{"formula": "bcc lithium(110) surface", "case": "7.3 Å thick layer", "xc": "GGA-PBEsol", "N(E) within ~0.2 eV of EF [states/eV per atom]": 0.523}
{"formula": "HfTa2C3", "sg": "P-3m1", "xc": "GGA-PBE", "N(E) within ~0.2 eV of EF [states/eV per atom]": 0.261}
{"formula": "FeB-type YNi(010) surface", "case": "6.2 Å thick layer", "xc": "GGA-PBE", "N(E) within ~0.2 eV of EF [states/eV per atom]": 0.683}
{"formula": "TiNiCuZn", "sg": "P4mm", "case": "(110) surface, 4.3 Å film", "xc": "r2SCAN+rVV10", "N(E) within ~0.2 eV of EF [states/eV per atom]": 0.902}
{"formula": "PdNiGe2", "case": "film with its surfaces parallel to the (100) planes, about 9 Å thick, orientation given in the ordered crystal's axes, with iridium in place of the outermost nickel", "xc": "GGA-PBE", "N(E) within ~0.2 eV of EF [states/eV per atom]": 0.534}
{"formula": "TiFeB2", "sg": "Pmn21", "case": "(100) surface, 6.0 Å film", "xc": "r²SCAN", "remark": "not the ground state", "N(E) within ~0.2 eV of EF [states/eV per atom]": 0.586, "electron spin polarization in an energy window around EF [%]": 2.70, "maximum local spin moment [μ_B]": 1.943}
{"formula": "rutile chromium dioxide(100) surface", "case": "6.6 Å thick layer", "xc": "DFT-LDA", "N(E) within ~0.2 eV of EF [states/eV per atom]": 0.409, "electron spin polarization in an energy window around EF [%]": 99.80, "maximum local spin moment [μ_B]": 2.462}
{"formula": "Ag2NiSn", "sg": "Pmn21", "case": "(100) surface, 4.6 Å film", "xc": "r²SCAN", "remark": "doubtful", "N(E) within ~0.2 eV of EF [states/eV per atom]": 0.608}
{"formula": "monoclinic HfTaSe4", "sg": "P2/m", "case": "two-dimensional crystal, 1 ML", "xc": "optB86b-vdW", "remark": "doubtful", "N(E) within ~0.2 eV of EF [states/eV per atom]": 0.392}
{"formula": "trigonal TiSTe", "sg": "P3m1", "case": "two-dimensional crystal, 3 layers thick", "xc": "rVV10", "remark": "doubtful", "N(E) within ~0.2 eV of EF [states/eV per atom]": 0.396}
{"formula": "hexagonal Ag2GaSn(11-20) surface", "sg": "P-6m2", "case": "8.1 Å thick layer", "xc": "GGA-PBEsol", "remark": "doubtful", "N(E) within ~0.2 eV of EF [states/eV per atom]": 0.414}
{"formula": "B2 YRh", "sg": "Pm-3m", "case": "(110) surface, 14.4 Å film", "xc": "GGA-PBEsol", "N(E) within ~0.2 eV of EF [states/eV per atom]": 0.651}
{"formula": "PtSn4", "sg": "Ccce", "case": "(110) surface, 11.2 Å film", "xc": "DFT-LDA", "N(E) within ~0.2 eV of EF [states/eV per atom]": 0.416}
{"formula": "rock-salt InSe", "sg": "Fm-3m", "case": "(110) surface, 10.5 Å film", "xc": "WC", "N(E) within ~0.2 eV of EF [states/eV per atom]": 0.407}
{"formula": "orthorhombic Ru2PtNi(110) surface", "sg": "Pmmm", "case": "4.3 Å thick layer", "xc": "optB88-vdW", "N(E) within ~0.2 eV of EF [states/eV per atom]": 1.704}
{"formula": "tetragonal Hf3Si2(100) surface", "sg": "P4/mbm", "case": "3.5 Å thick layer", "xc": "r²SCAN", "N(E) within ~0.2 eV of EF [states/eV per atom]": 1.078}